a-SiO2 surface at a coverage of 4.1 OH/nm², band of the O-H stretch of weakly hydrogen-bonded OH bonded to Hf and Si (one mode per cell) at the reacting site before the step (O)2HfCl2* + H2O → (O)2HfCl(OH)* + HCl (earlier: HfCl4 binds at O-H and loses Cl as HCl, then the grafted group loses Cl as HCl to another O-H), cell area 1.5 nm²; r²SCAN+rVV10 (remark: not checked against measurements; one small patch, and a learned potential made the glass); per-cell infrared absorption intensity for light polarized normal to the surface: 29 km/mol